| compound | symmetry | case | method | result |
|---|---|---|---|---|
| La-Ni-Cu compound LaNi4Cu | P-6m2 | (10-10) face | DFT-r2SCAN | DFT-r2SCAN adsorption energy of atomic hydrogen -1.00 eV; E_ads of CH3 (r2SCAN) -0.21 eV; E_ads(H) − E_ads(CH3) (r²SCAN) -0.79 eV |
| silver zinc gallium telluride (AgZnGaTe3) | Cm | - | DFT-r2SCAN | lowest energy change on exchanging the positions of two dissimilar atoms 0.17 eV |